{"compound": "a free-standing (100) film of 2 cation layers cut from body-centred tetragonal (P42/mnm) AlN", "system": "indexed on a 5.3 × 5.3 × 3.1 Å cell, bare", "method": "r2SCAN+rVV10", "remark": "this method missed its lab check; the film left that phase as it relaxed, and what it became depends on the search", "percent change in the distance between cation planes 1 and 2 with respect to the bulk (counting inward from each surface and averaging the two) [%]": -21.8}
{"compound": "a free-standing (011) film of 8 cation layers cut from non-polar orthorhombic (Pbcn) ZrO2", "system": "indexed on a 5.0 × 5.6 × 5.2 Å cell, bare", "method": "r2SCAN+rVV10", "remark": "this method missed its lab check; the Pbcn crystal isn't quite a minimum; the film left that phase as it relaxed, and what it became depends on the search", "percent change in the distance between cation planes 1 and 2 with respect to the bulk (counting inward from each surface and averaging the two) [%]": -22.6, "percent change in the distance between cation planes 2 and 3 with respect to the bulk (counting inward from each surface and averaging the two) [%]": 2.5, "percent change in the distance between cation planes 3 and 4 with respect to the bulk (counting inward from each surface and averaging the two) [%]": -4.6, "percent change in the distance between cation planes 4 and 5 with respect to the bulk (counting inward from each surface and averaging the two) [%]": -9.2}